Calculated properties

Formula	Symmetry	Case	Method	Result
SrPd2Ge2	I4/mmm	(100) surface, 8.7 Å film	LDA	density of states N(E) averaged over approximately E$_F$ ± 0.2 eV 0.571 states/eV per atom
Zr$_2$NbN$_3$	No. 164	(10$\bar{1}$0) surface plane, d$_{slab}$ = 11.1 Å	PBE	density of states N(E) averaged over approximately E$_F$ ± 0.2 eV 0.465 states/eV per atom
Au$_5$Ag	No. 12	(100) surface plane, d$_{slab}$ = 14.3 Å	PBE	density of states N(E) averaged over approximately E$_F$ ± 0.2 eV 0.292 states/eV per atom
Ag (metallic silver)	-	(0001)-oriented slab, ≈7 Å thick, Ag → Au substitution at the outermost Ag sites	WC	density of states N(E) averaged over approximately E$_F$ ± 0.2 eV 0.302 states/eV per atom
orthorhombic palladium monosilicide	-	-	r²SCAN	density of states N(E) averaged over approximately E$_F$ ± 0.2 eV 0.220 states/eV per atom
CeSn$_3$	-	(111)-oriented slab, ≈8 Å thick, Ce → Y substitution at the outermost Ce sites	r²SCAN	density of states N(E) averaged over approximately E$_F$ ± 0.2 eV 0.696 states/eV per atom; DOS spin polarization near E$_F$ 55.57 %; maximum spin magnetic moment on a single atom 0.975 μ_B
NiSi$_2$ (nickel disilicide)	No. 225	(111) surface plane, d$_{slab}$ = 12.4 Å	PBEsol	density of states N(E) averaged over approximately E$_F$ ± 0.2 eV 0.304 states/eV per atom
Nb$_2$Cr$_2$CN	No. 11	(010) surface plane, d$_{slab}$ = 6.1 Å	r²SCAN	density of states N(E) averaged over approximately E$_F$ ± 0.2 eV 0.652 states/eV per atom